Calculated properties

H at an interstitial site in amorphous In-Ga-Zn oxide (In:Ga:Zn = 2:1:3 at. ratio), mean over samples, Fermi level at the conduction band minimum, against ½H2 by HSE06 (relaxed in HSE06) (remark: a learned potential made the glass; not checked against measurements) → site-minimum formation energy, charge +1 -1.24 eV, defect formation energy at the lowest-energy site (q = -1, only the hydride counted for q = -1) 0.67 eV
CN monoanion in an aqueous medium, singlet; ligand, in any protonation state: cyanide by B3LYP-D4/C-PCM with no outer waters → zero-point vibrational energy 12.9 kJ/mol
Si2H6* + I* → SiH3SiH2* + HI* on the Si-terminated TiSi(210) surface (b < c < a) by harmonic transition-state theory on rev-vdW-DF2 (remark: this method missed its lab check on barriers; the barrier may be far too high, as the path may not begin at the reactant's lowest pose; only an estimate, as no saddle converged) → log₁₀(k_−1/s⁻¹), reverse step, per site with θ = 1 for each reacting adsorbate, T = 300 °C 4.4
silicon, complex formed by C in an interstitial position and a substitutional Sb atom (C_i–Sb_Si), charge +1, Cs symmetry, atom: the defect's C, with 3 Si as neighbours by DFT-r2SCAN → on-site force constant along the stiffest axis (all other atoms fixed) 35.4 eV/Å², on-site force constant along the intermediate principal axis (all other atoms fixed) 30.7 eV/Å², on-site force constant along the softest direction (all other atoms fixed) 1.51 eV/Å²
isolated neutral Li–Bi atom pair, lowest of the calculated electronic states by scalar-relativistic r2SCAN → E_HOMO at R = 0.125 Å -7.60 eV, E_HOMO at R = 0.15 Å -7.52 eV, E_HOMO at R = 0.2 Å -7.49 eV, E_HOMO at R = 0.25 Å -7.40 eV, E_HOMO at R = 0.3 Å -7.20 eV, E_HOMO at R = 0.35 Å -7.01 eV
Ru(C6H6) + CH3OH → RuH(C6H6)(CH3O) (gas phase, oxidative addition) by PW6B95-D3(BJ)//ωB97X-D3(BJ) (ωB97X-V for some structures) (remark: the same calculation in ωB97M-V missed its lab check on activation energies) → activation enthalpy at 298 K relative to the separated reactants on the triplet surface 34.8 kJ/mol
platinum [Fm-3m], isolated [100] wire in vacuum, 0.63 nm in diameter,, 8 atoms per period by DFT-PBEsol → mean relative bond-length change Δd/d_0 on relaxing the ideal bulk-truncated structure -3.5 %, maximum wire width measured from nucleus to nucleus 5.1 angstrom
monoclinic hafnium oxide [P21/c], Ru in an interstitial position (Ru_i), charge +2, spin 1, about Ci symmetry, nucleus: Hf with 7 O at 2.03 to 2.23 Å, 3.8 Å from the atom with the most spin, mean of 2 alike by PBEsol on HSE06 geometries (remark: hardly checked against measurements for such a metal; the ground state is unsure; the isotropic part lacks core polarization) → ¹⁷⁷Hf Fermi contact hyperfine interaction 4.85 MHz, axial part (A∥ − A_iso)/2 of the ¹⁷⁷Hf hyperfine tensor 0.57 MHz
H at an interstitial site in amorphous In-Ga-Zn oxide (In:Ga:Zn = 3:2:1 at. ratio), 174-atom model no. 5 by HSE06 (relaxed in HSE06) (remark: a learned potential made the glass; the activation energy is too high, to judge by measurements) → long-range migration enthalpy E_m from the ground-state site, q = +1 1.01 eV
a-InGaZnO (In:Ga:Zn = 5:1:3), O atom (bonded to 3 In and 1 Zn; 3.83 Å from the defect) at interstitial H (charge +1; as a hydroxyl; nearest metals Zn at 2.4 Å, In at 2.7 Å, In at 2.9 Å, In at 2.9 Å and In at 2.9 Å) by DFT-r2SCAN (remark: not checked against measurements; a learned potential made the glass; includes a lasting rearrangement of the glass; without the cell's charged background, about 0.2 eV higher per unit of positive charge; with the core hole its sign may differ) → O 1s BE shift (initial state only) vs. mean O BE of the defect-free film 0.30 eV, change in the atom's initial-state O 1s binding energy on introducing the defect -0.11 eV
aqueous cleavage of the Si-O bond of Si(OH)3-OPO(OH)2 (a cluster model of phosphosilicate glass) by water (helped by H3PO4), with 3 extra explicit water molecules and 1 M etchant, via an associative route by PBE0-D3(BJ)/SMD//B3LYP-D4 (remark: this method missed its lab check; in ωB97M-V/SMD it lies below a neighboring minimum, so is no barrier from that side) → Gibbs free energy of the second transition state (H transfer) relative to the separated reactants at 25 °C 18.5 kJ/mol
GaHf2 [I4/mcm], DFT-r2SCAN optimised crystal structure by DFT-r2SCAN → ⟨v_F⟩ 4.24 ×10⁵ m/s